DFT results

formula; space group; system; functional; result
Bi24WSb7Te48; Cm, monoclinic; -; r2SCAN+rVV10; "modulus of rigidity 7 GPa; E 19 GPa"
zircon-type ZrSiO4(110); -; -; r2SCAN; surface energy 1.41 J/m2
brownmillerite Ba2In2O5; -; -; HSE06; smallest vertical energy difference, up to 5 eV, between the electron band and the next band near the conduction band edge in HSE06 2.47 eV
Sc5AsS4(105); Immm, orthorhombic; -; r2SCAN; surface energy 0.64 J/m2
ordered Zr0.5Ti0.5N(110); P4/mmm, tetragonal; -; r2SCAN; surface energy 1.45 J/m2
Ba16CeHf7O32; P4/mmm, tetragonal; -; PBE0; ΔH_f -3.22 eV/atom
Na2PbO2; P-1, triclinic; -; G0W0 from r2SCAN (with r2SCAN's spin-orbit coupling added); "calculated direct QP gap (G₀W₀+SOC) 3.45 eV; calculated difference between the direct and fundamental band gaps (G0W0+SOC) 0.18 eV"
Sr3GaN3; P63/m, hexagonal; -; G0W0 from r2SCAN; calculated G0W0 band gap 1.43 eV
La3IrPt; R3, rhombohedral; -; r2SCAN; magnetization M 0.05 Bohr magnetons per atom
orthorhombic Ti3Sn; -; -; r2SCAN; "modulus of rigidity 50 GPa; E 131 GPa"
Zr5Te4(110); I4/m, tetragonal; slab: large; r2SCAN+rVV10; "adsorption energy of H from the exchange-correlation functional chosen for this run -0.77 eV; adsorption energy of N from the exchange-correlation functional chosen for this run -0.67 eV; E_ads(H) − E_ads(N) with the functional used in this run -0.10 eV"
ZrTiAs; I4/mmm; -; r2SCAN+rVV10; ΔH_f -1.13 eV/atom
ZnCr2O4; Fd-3m; (100) surface; RPBE; "RPBE ΔE_ads(*O) 0.52 eV; RPBE ΔE_ads(*Cl) -1.44 eV; difference in energy of adsorption (O minus Cl) at the GGA-RPBE level 1.96 eV"
AcAs5; P21/m; -; r2SCAN; calculated lowest direct bandgap 0.41 eV
Li2BaP2; I4/mmm, tetragonal; -; r2SCAN; bulk modulus K 47 GPa
Gd11LuAl20O48; F222, orthorhombic; -; r2SCAN; ΔH_f -3.52 eV/atom